Calculated properties

1,2,4-triazole adsorbed on amorphous SiO2 with 4.1 F per nm², undissociated, 0.69 molecules/nm² | ωB97M-V//r2SCAN+rVV10 (remark: not checked against measurements; one small patch, and a learned potential made the glass; the surface is metastable, as it has a lower form) | adsorption energy (negative if bound): -0.65 eV